DFT results

CaTaGe(101) [No. 129], t_film = 14.3 Å by DFT (r2SCAN) -> work function φ 2.40 eV
Zr5TiSn2 [Pm] by DFT (PBEsol) -> mean atomic volume 21.0 Å3/atom
Ir8Te9S3 [No. 1] by DFT-LDA (remark: doubtful: it includes the strain energy of another functional's geometry) -> formation enthalpy -0.06 eV per atom
Bi2PoSe2 [R3m], sheet, 1 layer by HSE06+D3(BJ) (remark: doubtful) -> CBM depth below vacuum 5.06 eV